Calculated properties

When substitutional P on the Si site at the Si-core 90° Shockley partial in the basal plane of SiC (P6$_{3}$mc) (4H polytype, Burgers vector 1/3⟨1-100⟩, line along ⟨11-20⟩, glide plane (0001), core structure: glide set, with the single-period reconstruction, one defect per 12.3 Å of line) is calculated with HSE06 on r²SCAN geometries (remark: the same calculation in r2SCAN missed its lab check in Si), the binding energy to the dislocation in charge state +1 (positive = attractive) is 0.55 eV.

We ran r2SCAN on substitutional Al on the Zn site at a pure-screw threading dislocation (b = c) in ZnO (P6$_{3}$mc) (Burgers vector [0001], line along [0001], lowest core structure found, one defect per 10.4 Å of line) (remark: this method missed its lab check in Si) and found that its binding energy to the dislocation in charge state +1 (positive = attractive) is 0.22 eV.